transition-state theory on RPBE with r2SCAN+rVV10's prefactor run on single Fe atom adsorbed at a close-packed step of Au(100) (remark: the same calculation in r2SCAN+rVV10 missed its lab check on barriers; the prefactor is assumed, and may be tenfold off) finished: step-down rate per path via exchange with a step-edge atom at 25 °C = 3.2e+10 s⁻¹, step-down rate per path via exchange with a step-edge atom at 100 °C = 8.8e+10 s⁻¹
transition-state theory on r2SCAN+rVV10 with RPBE's prefactor run on single Nb atom adsorbed at an A-type, square-microfaceted step of Ni(111) (remark: this method missed its lab check on barriers; the adatom is metastable, as it's lower once it enters or rearranges the surface; the prefactor is assumed, and may be tenfold off; only a scale, as the barrier is under 3 kT) finished: step-down rate per path via exchange with a step-edge atom at 25 °C = 1.1e+12 s⁻¹, step-down rate per path via exchange with a step-edge atom at 100 °C = 1.4e+12 s⁻¹, step-down rate per path via exchange with a step-edge atom at 250 °C = 1.7e+12 s⁻¹, step-down rate per path via exchange with a step-edge atom at 400 °C = 2e+12 s⁻¹